Simulation summary

crystal; symmetry; method; avg. Im ε_inter for λ from 800 to 2500 nm
Sc2CuAl8; P4/mmm; r²SCAN; 31
Mg2Ag6In; P4_2/mnm; r²SCAN; 32
NbNiB2; Pnma; r²SCAN; 43
Sc6AuP2Se3; C2/m; r²SCAN; 24